r2SCAN on HSE06 geometries predicts that the Ga-In pair (Ga_Si–In_Si) in Si (charge -1, spin 1/2, about C3v symmetry, nucleus: Si with 4 Si at 2.35 to 2.36 Å, 7.94 Å from the atom with the most spin, mean of 3 alike) (remark: the isotropic part lacks core polarization) has an isotropic ²⁹Si hyperfine coupling a of -9.73 MHz and an axial ²⁹Si hyperfine coupling b (A∥ = a + 2b) of -1.55 MHz.